Relaxed structures from a DFT study of Be on Al's site at the As core of the perfect 60° dislocation in AlAs (F-43m)

They can include metastable forms and reference structures, such as a clean host or a free molecule. Learned potentials proposed many of the starting structures, and made any amorphous part.

The defect in the dipole's cell (Al287As288Be, charge +1), relaxed in r2SCAN:
576
Lattice="18.933 -19.7561 -0.9002 22.6942 19.7561 0.4501 0 0 16.0645" pbc="T T T"
As 24.817 -0.431 -0.254
As 23.02 -3.703 -0.004
Al 18.339 -2.871 -0.017
Al 25.33 -2.863 -0.002
Al 23.191 -6.168 0.128
As 16.096 -3.744 0.078
Al 11.557 -3.168 0.096
As 20.667 -16.872 0.214
Al 23.035 -16.031 0.217
As 23.202 -13.562 0.238
As 25.619 -10.27 0.226
Al 20.94 -9.453 0.216
As 20.882 -6.989 0.151
As 27.972 -6.912 0.189
Al 16.269 -6.199 0.213
Al 30.311 -5.986 0.247
As 30.357 -3.421 0.157
Al 16.14 -16.062 0.27
As 16.294 -13.607 0.327
Al 18.594 -12.751 0.265
Al 25.557 -12.761 0.26
As 18.635 -10.291 0.262
Al 27.96 -9.43 0.264
Al 14.077 -9.526 0.387
As 14.027 -7.102 0.393
As 11.781 -10.311 0.512
Al 32.903 -2.76 0.453
Al 9.459 -6.307 0.592
As 9.344 -3.903 0.58
As 40.484 -0.439 0.616
Al 35.976 0.432 0.65
As 7.151 -7.045 0.713
As 33.582 -0.364 0.709
Al 5.206 -2.868 0.832
As 36.524 2.852 0.786
Al 34.487 7.033 0.903
Al 32.187 3.942 0.954
As 32.169 6.341 1.007
As 5.779 -0.429 1.059
Al 1.223 0.447 1.062
Al 8.2 0.387 1.073
As 8.864 2.79 1.142
As 29.924 3.112 1.07
Al 29.849 10.298 1.102
Al 27.584 7.087 1.178
As 27.549 9.511 1.2
Al 11.351 3.53 1.324
As 11.329 6.052 1.262
As 25.33 6.192 1.302
Al 13.669 6.958 1.321
As 13.675 9.471 1.254
As 20.686 9.454 1.334
Al 16.026 10.288 1.318
Al 22.995 10.296 1.301
As 16.092 12.772 1.318
As 23.054 12.753 1.33
Al 25.362 13.613 1.28
Al 25.459 3.747 1.364
As 18.413 6.163 1.381
Al 20.725 6.993 1.366
Al 18.455 13.573 1.355
As 18.662 16.037 1.415
As 25.562 16.066 1.36
Al 21.041 16.883 1.42
As 16.25 2.862 1.459
As 23.215 2.864 1.469
Al 18.568 3.699 1.473
As 14.346 -0.494 1.574
Al 16.627 0.411 1.64
As 21.357 -0.433 1.738
As 28.26 -0.365 1.739
Al 23.622 0.429 1.716
As 19.514 -3.708 2.013
As 26.618 -3.65 2.049
Al 14.871 -2.914 2.03
Al 21.796 -2.873 1.975
Al 30.252 0.919 2.011
Al 28.965 -2.761 2.099
Al 19.553 -16.036 2.23
Al 22.053 -12.738 2.247
As 22.108 -10.269 2.227
Al 24.436 -9.451 2.226
As 17.424 -7.009 2.224
As 24.401 -6.972 2.152
Al 19.705 -6.167 2.151
Al 26.728 -6.13 2.176
As 12.653 -3.784 2.237
As 17.225 -16.908 2.265
As 19.727 -13.574 2.266
Al 15.195 -12.758 2.349
As 29.123 -10.309 2.29
Al 17.492 -9.463 2.274
As 31.484 -6.88 2.283
As 15.214 -10.321 2.379
Al 12.834 -6.229 2.36
Al 33.869 -6.132 2.421
Al 10.624 -9.511 2.526
As 34.038 -3.652 2.469
Al 36.478 -2.866 2.528
As 10.584 -7.098 2.578
As 37.034 -0.442 2.648
Al 39.411 0.417 2.633
Al 6.064 -6.206 2.746
Al 8.477 -3.108 2.727
As 6.157 -3.769 2.847
Al 32.657 0.694 2.755
Al 35.519 3.78 2.813
As 33.226 3.062 2.934
As 35.592 6.207 2.892
Al 31.032 7.113 3.034
As 9.069 -0.728 3.05
As 2.332 -0.41 3.051
Al 4.718 0.437 3.083
As 5.252 2.874 3.116
Al 28.775 3.909 3.105
As 30.997 9.523 3.09
Al 7.676 3.637 3.161
As 7.788 6.128 3.171
As 28.741 6.318 3.168
Al 12.51 10.346 3.246
Al 26.418 10.322 3.223
As 12.669 2.766 3.343
As 14.889 6.152 3.347
Al 10.154 6.927 3.254
Al 24.177 7.016 3.315
As 17.198 9.458 3.333
As 24.131 9.465 3.301
Al 19.531 10.279 3.344
As 26.452 12.76 3.274
Al 21.934 13.584 3.348
As 26.606 2.909 3.375
Al 14.999 3.673 3.432
As 21.892 6.165 3.377
Al 17.223 6.984 3.378
As 19.601 12.745 3.359
As 22.151 16.042 3.413
Al 24.495 16.914 3.383
Al 13.155 0.315 3.541
As 19.764 2.867 3.503
Al 22.048 3.71 3.465
As 17.851 -0.428 3.695
Al 20.134 0.419 3.697
Al 27.044 0.498 3.702
As 24.817 -0.428 3.763
As 23.018 -3.7 4.011
Al 18.301 -2.865 3.982
Al 25.329 -2.861 4.014
Al 23.19 -6.165 4.144
As 16.049 -3.732 4.063
As 20.674 -16.875 4.227
Al 23.044 -16.04 4.228
As 25.622 -10.279 4.242
Al 20.94 -9.451 4.231
As 20.882 -6.986 4.166
As 27.972 -6.914 4.206
Al 16.25 -6.182 4.219
As 30.357 -3.422 4.173
Al 16.139 -16.062 4.284
As 16.295 -13.609 4.34
As 23.207 -13.569 4.252
Al 25.564 -12.774 4.275
Al 18.594 -12.748 4.278
As 18.636 -10.288 4.276
Al 27.961 -9.434 4.282
Al 30.31 -5.987 4.264
Al 14.059 -9.479 4.376
As 13.988 -7.042 4.354
Al 11.614 -3.025 4.355
As 11.138 -0.639 4.382
As 11.772 -10.289 4.516
Al 32.902 -2.76 4.469
Al 9.454 -6.363 4.627
As 40.502 -0.441 4.626
As 7.139 -7.055 4.74
As 9.438 -3.974 4.74
As 33.578 -0.364 4.724
Al 35.972 0.434 4.663
As 36.524 2.853 4.801
Al 5.19 -2.846 4.886
Al 34.485 7.05 4.912
Al 32.188 3.948 4.968
As 32.169 6.349 5.02
As 5.804 -0.435 5.091
Al 8.255 0.328 5.087
Al 1.25 0.441 5.067
As 29.925 3.116 5.085
Al 29.845 10.288 5.12
As 8.87 2.757 5.166
Al 27.582 7.084 5.194
As 27.544 9.506 5.217
Al 11.354 3.488 5.313
As 11.333 6.028 5.275
As 25.327 6.19 5.318
Al 13.665 6.951 5.335
As 13.675 9.467 5.271
Al 16.025 10.286 5.334
Al 22.995 10.295 5.317
As 16.094 12.771 5.334
As 23.056 12.753 5.346
Al 25.364 13.611 5.299
Al 25.456 3.745 5.38
As 18.413 6.164 5.397
Al 20.725 6.993 5.382
As 20.686 9.455 5.351
Al 18.457 13.572 5.37
As 18.669 16.036 5.429
As 25.558 16.066 5.381
Al 21.051 16.883 5.43
As 16.249 2.86 5.472
As 23.212 2.863 5.485
Al 18.562 3.701 5.489
As 14.416 -0.503 5.627
As 21.338 -0.432 5.746
Al 16.663 0.411 5.681
Al 23.608 0.426 5.728
As 28.263 -0.363 5.754
As 19.496 -3.705 6.013
Al 21.782 -2.872 5.983
Al 30.254 0.923 6.028
As 26.619 -3.649 6.063
Al 14.907 -2.913 6.073
Al 28.965 -2.76 6.114
Al 19.554 -16.036 6.239
As 22.108 -10.269 6.239
Al 24.436 -9.451 6.237
As 17.412 -7.004 6.226
As 24.402 -6.973 6.165
Al 19.695 -6.163 6.159
Al 26.728 -6.13 6.191
As 17.226 -16.911 6.276
As 19.728 -13.575 6.277
Al 22.052 -12.737 6.256
As 29.124 -10.32 6.307
Al 17.486 -9.459 6.283
As 31.483 -6.884 6.299
Al 15.191 -12.749 6.351
As 15.203 -10.308 6.364
Al 12.857 -6.283 6.396
Al 33.868 -6.134 6.436
As 12.729 -3.863 6.351
As 34.038 -3.654 6.483
Al 36.478 -2.868 6.54
Al 10.626 -9.531 6.552
As 10.594 -7.125 6.613
Al 39.408 0.416 6.635
As 37.032 -0.444 6.657
Al 6.056 -6.218 6.776
Al 8.45 -3.103 6.818
Al 32.658 0.696 6.771
Al 35.518 3.786 6.825
As 6.141 -3.781 6.883
As 33.227 3.064 6.948
As 35.588 6.215 6.901
As 2.333 -0.411 7.072
Al 4.725 0.432 7.099
As 5.251 2.869 7.135
Al 28.775 3.906 7.121
Al 31.031 7.107 7.05
As 30.994 9.515 7.108
As 9.037 -0.73 7.171
Al 7.679 3.616 7.173
As 7.791 6.112 7.19
As 28.739 6.314 7.184
Al 26.415 10.316 7.242
Al 10.158 6.909 7.264
Al 24.175 7.013 7.332
As 17.196 9.453 7.349
As 24.128 9.463 7.318
Al 12.508 10.341 7.261
As 26.445 12.755 7.295
As 12.66 2.742 7.356
As 26.605 2.908 7.39
Al 14.99 3.657 7.444
As 14.884 6.14 7.362
As 21.89 6.164 7.393
Al 17.218 6.978 7.393
Al 19.528 10.276 7.36
As 19.6 12.742 7.375
Al 21.932 13.582 7.364
As 22.148 16.04 7.43
Al 24.49 16.915 7.405
Al 13.134 0.291 7.545
As 19.762 2.865 7.519
Al 22.045 3.709 7.481
As 17.869 -0.433 7.733
Al 20.145 0.42 7.725
Al 27.041 0.496 7.715
As 24.814 -0.429 7.774
As 23.015 -3.701 8.018
Al 18.323 -2.87 8.008
Al 25.326 -2.862 8.026
As 16.078 -3.741 8.1
As 20.667 -16.873 8.239
Al 23.035 -16.029 8.235
Al 20.938 -9.452 8.242
As 20.878 -6.987 8.173
As 27.972 -6.915 8.22
Al 16.263 -6.193 8.24
Al 23.188 -6.166 8.155
As 30.357 -3.422 8.189
Al 16.14 -16.063 8.293
As 16.293 -13.608 8.343
As 23.202 -13.561 8.264
Al 18.593 -12.75 8.29
Al 25.56 -12.77 8.283
As 18.633 -10.29 8.284
As 25.62 -10.277 8.255
Al 27.961 -9.435 8.294
Al 30.31 -5.988 8.279
Al 14.073 -9.523 8.391
As 14.019 -7.099 8.371
Al 11.617 -3.067 8.393
As 11.143 -0.682 8.449
As 11.776 -10.305 8.54
Al 32.903 -2.76 8.483
As 40.478 -0.44 8.635
Al 9.456 -6.382 8.657
As 33.582 -0.364 8.738
Al 35.976 0.433 8.676
As 7.138 -7.066 8.763
As 9.437 -3.994 8.803
As 36.524 2.854 8.812
Al 5.178 -2.849 8.922
Al 34.485 7.038 8.931
Al 32.187 3.943 8.984
As 32.168 6.342 9.037
As 5.776 -0.433 9.136
Al 1.214 0.448 9.066
As 29.924 3.111 9.1
Al 29.843 10.279 9.139
Al 8.228 0.325 9.195
As 8.859 2.748 9.203
Al 27.581 7.08 9.211
As 27.541 9.502 9.234
Al 11.344 3.466 9.323
As 11.331 6.011 9.294
As 25.326 6.188 9.334
Al 13.662 6.942 9.349
As 13.673 9.46 9.287
Al 16.022 10.282 9.35
Al 22.991 10.292 9.334
As 16.091 12.767 9.349
Al 25.358 13.607 9.32
Al 25.457 3.744 9.396
As 18.408 6.156 9.413
Al 20.721 6.989 9.398
As 20.682 9.45 9.367
As 23.051 12.75 9.364
Al 18.453 13.57 9.386
As 18.661 16.034 9.444
As 25.548 16.062 9.404
Al 21.04 16.881 9.444
As 16.239 2.845 9.49
As 23.213 2.862 9.5
Al 18.556 3.692 9.506
As 14.384 -0.523 9.676
Al 16.649 0.395 9.705
Al 23.62 0.427 9.745
As 21.355 -0.435 9.764
As 28.26 -0.365 9.768
As 19.519 -3.712 10.032
Al 21.799 -2.874 10.001
Al 30.254 0.916 10.039
As 26.616 -3.65 10.077
Al 14.922 -2.928 10.104
Al 28.963 -2.761 10.128
As 17.426 -7.017 10.243
As 24.398 -6.971 10.179
Al 19.706 -6.17 10.177
Al 26.726 -6.13 10.204
As 17.222 -16.906 10.293
Al 19.551 -16.036 10.255
As 19.724 -13.574 10.293
Al 22.049 -12.737 10.272
As 22.104 -10.268 10.254
As 29.122 -10.318 10.32
Al 17.494 -9.471 10.299
Al 24.433 -9.45 10.25
As 31.482 -6.884 10.314
As 12.766 -3.947 10.338
Al 15.198 -12.77 10.367
As 15.217 -10.338 10.381
Al 12.87 -6.36 10.397
Al 33.867 -6.134 10.452
As 34.037 -3.653 10.499
Al 10.624 -9.544 10.575
As 10.59 -7.139 10.646
Al 36.477 -2.867 10.557
As 37.032 -0.442 10.675
Al 39.409 0.418 10.656
Al 6.054 -6.228 10.8
Al 32.658 0.692 10.786
Al 35.519 3.777 10.841
As 6.132 -3.79 10.909
Al 8.457 -3.171 10.906
As 35.591 6.203 10.917
As 33.226 3.06 10.964
As 2.266 -0.408 11.073
Al 4.619 0.463 11.079
As 5.233 2.883 11.144
Al 28.774 3.901 11.137
Al 31.03 7.099 11.067
As 30.992 9.505 11.126
Al 7.661 3.639 11.188
As 7.782 6.128 11.202
As 28.737 6.309 11.2
As 8.976 -0.768 11.314
Al 10.151 6.913 11.273
Al 24.174 7.012 11.347
As 24.126 9.461 11.334
Al 12.507 10.341 11.275
Al 26.412 10.313 11.259
As 26.441 12.751 11.313
As 12.643 2.736 11.4
As 26.605 2.905 11.406
As 14.879 6.133 11.38
As 21.889 6.163 11.409
Al 17.216 6.973 11.41
As 17.192 9.449 11.365
Al 19.525 10.273 11.376
As 19.594 12.739 11.391
Al 21.925 13.579 11.381
As 22.133 16.038 11.446
Al 24.471 16.911 11.422
As 19.764 2.863 11.533
Al 14.993 3.652 11.466
Al 22.047 3.709 11.496
As 17.887 -0.439 11.742
Al 13.246 0.338 11.657
Al 20.16 0.419 11.737
Al 27.044 0.494 11.733
As 24.818 -0.431 11.793
As 23.02 -3.703 12.04
Al 18.349 -2.874 12.023
Al 25.33 -2.863 12.044
As 16.112 -3.758 12.107
As 20.881 -6.989 12.196
As 27.971 -6.913 12.235
Al 23.19 -6.167 12.174
As 30.356 -3.422 12.204
As 20.664 -16.872 12.259
Al 16.14 -16.063 12.316
Al 23.03 -16.029 12.257
As 23.199 -13.56 12.282
Al 18.593 -12.752 12.31
Al 25.555 -12.76 12.299
As 18.634 -10.291 12.307
As 25.617 -10.27 12.27
Al 20.938 -9.453 12.262
Al 27.959 -9.432 12.308
Al 16.274 -6.213 12.255
Al 30.31 -5.987 12.294
As 16.293 -13.608 12.371
Al 14.084 -9.556 12.405
As 14.039 -7.14 12.379
Al 11.605 -3.378 12.391
As 11.251 -0.949 12.352
Al 32.903 -2.76 12.5
As 11.781 -10.319 12.556
Al 9.443 -6.37 12.686
As 40.479 -0.439 12.66
Al 35.976 0.432 12.695
As 7.133 -7.079 12.784
As 33.581 -0.364 12.756
As 36.524 2.852 12.832
As 9.365 -3.998 12.943
Al 34.486 7.027 12.947
Al 5.166 -2.874 12.957
Al 32.187 3.939 13.001
As 5.621 -0.419 13.095
Al 1.217 0.449 13.102
As 29.924 3.109 13.117
As 32.167 6.337 13.054
Al 7.973 0.385 13.198
As 8.822 2.756 13.212
Al 27.579 7.076 13.226
Al 29.839 10.271 13.155
As 11.321 6.026 13.309
As 13.671 9.462 13.302
As 27.538 9.496 13.25
Al 25.352 13.606 13.338
Al 11.321 3.494 13.355
Al 25.456 3.742 13.412
As 18.411 6.16 13.429
As 25.324 6.186 13.35
Al 13.661 6.945 13.366
Al 20.724 6.991 13.414
As 20.683 9.451 13.383
Al 16.022 10.282 13.366
Al 22.991 10.292 13.351
As 23.046 12.749 13.38
As 16.09 12.768 13.365
Al 18.452 13.57 13.403
As 25.533 16.059 13.418
As 16.25 2.85 13.509
As 23.213 2.86 13.516
Al 18.566 3.698 13.521
As 18.659 16.035 13.462
Al 21.038 16.883 13.465
As 14.458 -0.516 13.708
Al 16.711 0.408 13.722
As 21.355 -0.435 13.784
As 28.261 -0.366 13.787
Al 23.62 0.425 13.763
Al 21.8 -2.875 14.022
As 19.518 -3.712 14.059
As 26.618 -3.65 14.096
Al 14.965 -2.946 14.098
Al 28.965 -2.761 14.146
Al 30.254 0.916 14.059
As 24.4 -6.971 14.198
Al 19.706 -6.17 14.198
Al 26.728 -6.13 14.222
As 17.223 -16.908 14.313
Al 19.552 -16.036 14.277
As 19.725 -13.574 14.313
Al 22.05 -12.737 14.293
As 22.105 -10.268 14.274
As 29.121 -10.309 14.336
Al 17.492 -9.47 14.322
Al 24.434 -9.449 14.27
As 17.425 -7.016 14.271
As 31.482 -6.881 14.33
As 12.859 -4.048 14.328
Al 15.196 -12.76 14.395
As 15.211 -10.324 14.421
Al 12.903 -6.443 14.423
Al 33.867 -6.132 14.469
As 34.037 -3.652 14.516
Al 10.624 -9.557 14.588
Al 36.476 -2.867 14.576
As 10.602 -7.158 14.65
As 37.032 -0.443 14.694
Al 39.407 0.418 14.68
Al 6.056 -6.172 14.802
Be 8.361 -3.137 14.837
Al 32.659 0.692 14.804
As 6.245 -3.752 14.893
As 11.123 -0.907 14.911
Al 35.52 3.778 14.86
As 35.592 6.204 14.939
As 33.227 3.06 14.982
As 8.73 -0.859 15.121
As 2.287 -0.409 15.11
Al 4.653 0.458 15.144
Al 31.029 7.097 15.084
As 30.991 9.502 15.142
As 5.236 2.885 15.167
Al 7.657 3.66 15.204
Al 28.774 3.902 15.154
As 7.779 6.144 15.219
As 28.736 6.309 15.217
Al 10.148 6.927 15.294
As 24.132 9.466 15.35
Al 12.508 10.345 15.292
Al 26.418 10.324 15.273
As 26.453 12.762 15.324
As 12.65 2.796 15.415
As 26.604 2.905 15.423
As 14.885 6.149 15.395
As 21.892 6.166 15.425
Al 17.222 6.982 15.426
Al 24.177 7.016 15.364
As 17.196 9.456 15.382
Al 19.529 10.277 15.392
As 19.596 12.743 15.408
Al 21.927 13.581 15.398
Al 24.474 16.911 15.443
Al 15.011 3.672 15.486
Al 22.051 3.711 15.512
As 22.135 16.04 15.465
Al 13.162 0.388 15.579
As 19.768 2.867 15.55
Al 27.044 0.495 15.75
As 17.891 -0.434 15.771
Al 20.163 0.423 15.76
